| Formula | Functional | Remark | Energy change on exchange with a surface atom [eV] |
|---|---|---|---|
| isolated W adatom on Mo(100) | DFT-PBEsol | probably depends on the cell's size | -0.233 |
| single Mo adatom on one pseudomorphic layer of Ti grown on Ta(110) | DFT-PBEsol | the program warned about an electronic state; the added element's arrangement is assumed | -1.077 |
| isolated Mo adatom on 2 ML of pseudomorphic Cu on Ru(0001) | r²SCAN+rVV10 | a lower site may have been missed; the adatom is metastable, as it's lower once it enters or rearranges the surface; functionals disagree on its spin; the added element's arrangement is assumed | -0.860 |
| a single Mo adatom on Co(0001) with In in a quarter of its top layer | RPBE | the adatom is metastable, as it's lower once it enters or rearranges the surface; the added element's arrangement is assumed | -0.303 |
| isolated Ir adatom on Cu(100) under 1.5% biaxial tensile strain | r²SCAN+rVV10 | - | -1.097 |
| isolated Ru adatom on W(110) whose top layer contains Au at a fraction of 1/4 | r²SCAN+rVV10 | the adatom is metastable, as it's lower once it enters or rearranges the surface; the added element's arrangement is assumed | -0.624 |